TASK gives orthorhombic Ca$_{7}$ZrN$_{6}$ (Ibam, orthorhombic) a computed E$_{g}$,dir^TASK − E$_{g}$,fund^TASK of 0.07 eV.